Simulation summary

amorphous In-Ga oxide (In:Ga = 1:2), O atom (neighbours Ga at 1.85 Å (which has 4 O), Ga at 1.86 Å (5 O), In at 2.20 Å (4 O); 3.64 Å from the defect) at an O vacancy holding one H (charge 0; as H on metal; the missing O was bonded to 1 In and 3 Ga; nearest metals Ga at 1.4 Å, Ga at 2.2 Å, In at 2.3 Å, Ga at 2.7 Å and Ga at 3.3 Å) by r²SCAN (remark: not checked against measurements; a learned potential made the glass; it may ionize in a larger cell; this form is never the stable one in HSE06) -> isotropic hyperfine interaction constant of the ¹⁷O nucleus -76.1 MHz, ¹⁷O hyperfine tensor eigenvalue closest to zero -69.6 MHz, ¹⁷O hyperfine principal value (intermediate in magnitude) -69.9 MHz, largest-magnitude principal value of the ¹⁷O hyperfine tensor -88.7 MHz